Calculated properties

## VTaC2, (11-20) film, about 9 Å thick ({110} on the underlying cubic axes), with Hf for the outermost V
DFT (PBEsol) results
density of states within about 0.2 eV of the Fermi energy: 0.481 states/eV per atom